DFT results

formula; space group; functional; formation energy per atom [eV per atom]
Hf3MoIr2; #65; r2SCAN; -0.8